DFT results

- TiPt3Sb5 in P21/c: r2SCAN+rVV10 density 10.61 g/cm³, formation energy with respect to competing phases 89 meV per atom, cohesive energy per atom 4.70 eV atom⁻¹, Fermi-level density of states 0.16 per eV per atom
- Mn₄AlB₅O₁₂Te in I4̄, #82: r2SCAN+U density 3.92 g/cm³
- lanthanum nickel tin sulfide (La₂NiSnS₆) in Pmc2₁, #26: r2SCAN+rVV10 density 5.06 g/cm³, formation energy with respect to competing phases 60 meV per atom, cohesive energy per atom 5.03 eV atom⁻¹, Fermi-level density of states 0.10 per eV per atom
- LaAl(BO₃)₂ in C2/c, #15: r2SCAN+rVV10 density 4.05 g/cm³, cohesive energy per atom 6.93 eV atom⁻¹
- lanthanum silicide (LaSi) in Cmcm, #63: r2SCAN density 5.37 g/cm³, cohesive energy per atom 5.11 eV atom⁻¹, Fermi-level density of states 0.702 per eV per atom; vs lab value: LaSi (Pnma): density 5.43 g/cm³ (X-ray)
- scandium bismuth arsenide (ScBi₃As₄) in Pmn2₁, #31: r2SCAN+rVV10 density 7.90 g/cm³, formation energy with respect to competing phases 95 meV per atom, cohesive energy per atom 3.35 eV atom⁻¹, Fermi-level density of states 0.02 per eV per atom
- MnCuPo2 in P4/nmm: r2SCAN density 7.77 g/cm³, cohesive energy per atom 2.98 eV atom⁻¹, Fermi-level density of states 0.49 per eV per atom
- MgTi(BO₃)₂ in R3̄, #148: r2SCAN+U density 3.46 g/cm³